First-principles data

GaAlO3 [Pna21] by r²SCAN → root-mean-square displacement of Ga along one axis at 0 K 0.036 angstrom, root-mean-square displacement of Al along one axis at 0 K 0.042 angstrom, root-mean-square displacement of O along one axis at 0 K 0.051 angstrom
Mg2Te3O8 [C2/c] by r²SCAN → root-mean-square displacement of Mg along one axis at 0 K 0.052 angstrom, root-mean-square displacement of Te along one axis at 0 K 0.034 angstrom, root-mean-square displacement of O along one axis at 0 K 0.059 angstrom
ordered Cd0.5Zn0.5CoF4 [Cmmm, no. 65] by r2SCAN+U → root-mean-square displacement of Cd along one axis at 0 K 0.039 angstrom, root-mean-square displacement of Zn along one axis at 0 K 0.043 angstrom, root-mean-square displacement of Co along one axis at 0 K 0.042 angstrom, root-mean-square displacement of F along one axis at 0 K 0.066 angstrom
F6SnTl2 [P-3m1, no. 164] by r²SCAN → root-mean-square displacement of Tl along one axis at 0 K 0.048 angstrom, root-mean-square displacement of Sn along one axis at 0 K 0.039 angstrom, root-mean-square displacement of F along one axis at 0 K 0.077 angstrom
CsHoTe3Zn [Cmcm, no. 63] by r2SCAN+rVV10 → root-mean-square displacement of Cs along one axis at 0 K 0.051 angstrom, root-mean-square displacement of Ho along one axis at 0 K 0.038 angstrom, root-mean-square displacement of Zn along one axis at 0 K 0.051 angstrom, root-mean-square displacement of Te along one axis at 0 K 0.041 angstrom
HfIr3 [Pm-3m, no. 221] by r²SCAN → root-mean-square displacement of Hf along one axis at 0 K 0.027 angstrom, root-mean-square displacement of Ir along one axis at 0 K 0.026 angstrom
BeKO9P3 [P212121, no. 19] by r²SCAN → root-mean-square displacement of K along one axis at 0 K 0.067 angstrom, root-mean-square displacement of Be along one axis at 0 K 0.061 angstrom, root-mean-square displacement of P along one axis at 0 K 0.043 angstrom, root-mean-square displacement of O along one axis at 0 K 0.062 angstrom
BaGa2Te4 [P4/nbm, no. 125] by r2SCAN+rVV10 → root-mean-square displacement of Ba along one axis at 0 K 0.044 angstrom, root-mean-square displacement of Ga along one axis at 0 K 0.046 angstrom, root-mean-square displacement of Te along one axis at 0 K 0.042 angstrom
Ni3O6Te [R3, no. 146] by r2SCAN+U → root-mean-square displacement of Ni along one axis at 0 K 0.038 angstrom, root-mean-square displacement of Te along one axis at 0 K 0.027 angstrom, root-mean-square displacement of O along one axis at 0 K 0.051 angstrom
RbC2O2 [C2/m] by r²SCAN → root-mean-square displacement of Rb along one axis at 0 K 0.055 angstrom, root-mean-square displacement of C along one axis at 0 K 0.064 angstrom, root-mean-square displacement of O along one axis at 0 K 0.076 angstrom
Ti3Sn [Cmcm] by r²SCAN → root-mean-square displacement of Ti along one axis at 0 K 0.045 angstrom, root-mean-square displacement of Sn along one axis at 0 K 0.034 angstrom
F2In [C2/m, no. 12] by r²SCAN → root-mean-square displacement of In along one axis at 0 K 0.042 angstrom, root-mean-square displacement of F along one axis at 0 K 0.066 angstrom
Ca2O3Sr [P-3m1, no. 164] by r²SCAN → root-mean-square displacement of Sr along one axis at 0 K 0.037 angstrom, root-mean-square displacement of Ca along one axis at 0 K 0.045 angstrom, root-mean-square displacement of O along one axis at 0 K 0.059 angstrom
S6ScY3 [P21/m, no. 11] by r²SCAN → root-mean-square displacement of Y along one axis at 0 K 0.040 angstrom, root-mean-square displacement of Sc along one axis at 0 K 0.047 angstrom, root-mean-square displacement of S along one axis at 0 K 0.051 angstrom
chalcopyrite Ga0.5Al0.5P by r²SCAN → root-mean-square displacement of Ga along one axis at 0 K 0.042 angstrom, root-mean-square displacement of Al along one axis at 0 K 0.051 angstrom, root-mean-square displacement of P along one axis at 0 K 0.047 angstrom
delta-GeS2 [I41/acd, no. 142] by r2SCAN+rVV10 → root-mean-square displacement of Ge along one axis at 0 K 0.044 angstrom, root-mean-square displacement of S along one axis at 0 K 0.058 angstrom